{"formula": "L10 CuNi", "xc": "DFT (LDA)", "mean magnitude of the group velocity on the Fermi surface [10⁵ m/s]": 2.967}